Calculated properties

formula & space group & functional & max. atomic moment [μB] & magnetisation μ$_{0M}$ [T] & magnitude of the spin polarization at the Fermi level [%] & energy gain of the FM state over the most stable alternative spin configuration [meV per magnetic atom] \\
\hline
rhombohedral CuFe$_{2}$Zr & #160 & r²SCAN & 2.54 & 0.07 & 53 & -28 \\
cubic V$_3$Mn$_3$C & Fd$\bar{3}$m & GGA-PBEsol & 0.88 & 0.31 & 14 & 20 \\